Within DFT (r2SCAN), Cd substituting for Hg in Hg2ZnTe3 (C2) (1 in 8) is found to have a substitution energy of -0.48 eV. An Ag_Cu center in tetragonal rubidium copper hafnium nitride (RbCuHfN₂) (No. 115) (1/6 substitution) was studied in DFT (PBE), where its substitution energy equals 1.37 eV.